Formula & Symmetry & Method & Remark & Result \\
\hline
monoclinic Hg$_{2}$Be$_{3}$Se$_{3}$Te$_{2}$ & Cm, no. 8 & r2SCAN & - & harmonic average of the effective mass of holes over crystal directions 0.508 mₑ; polycrystalline shear modulus in the Voigt-Reuss-Hill approximation 27.27 GPa; Hill-averaged Young's modulus 70.32 GPa; Poisson's ratio (Hill) 0.290; isotropic aggregate V$_{P}$ 3.768 km s⁻¹ \\
tetragonal HgSr$_{2}$P$_{2}$ & I4/mmm, no. 139 & LAK & - & harmonic average of the effective mass of holes over crystal directions 0.472 mₑ \\
rhombohedral InYNa$_{2}$I$_{6}$ & R3, no. 146 & PBEsol & doubtful & harmonic average of the effective mass of holes over crystal directions 2.654 mₑ \\
rhombohedral In$_{2}$RaBr$_{6}$ & R3, no. 146 & MS1 & doubtful & harmonic average of the effective mass of holes over crystal directions 2.890 mₑ \\
rhombohedral SnCr$_{2}$MgO$_{6}$ & R3, no. 146 & r2SCAN+rVV10 & - & harmonic average of the effective mass of holes over crystal directions 3.558 mₑ; maximum local spin moment 2.593 μB \\
trigonal HgHfSe$_{2}$ & P3m1, no. 156 & WC & doubtful & harmonic average of the effective mass of holes over crystal directions 0.845 mₑ \\
orthorhombic Be$_{3}$SO$_{2}$ & Cmc2$_{1}$, no. 36 & vdW-DF3-opt2 & doubtful & harmonic average of the effective mass of holes over crystal directions 1.542 mₑ \\
monoclinic ZnSrSeO$_{5}$ & C2/c, no. 15 & EV93 & - & harmonic average of the effective mass of holes over crystal directions 2.027 mₑ \\